First-principles data

Bi<sub>2</sub>FeAlO<sub>6</sub> in R3, +3% biaxial strain parallel to (0001)
functional: PBEsol0
remark: not the ground state
largest spin moment on one atom: 4.193 μB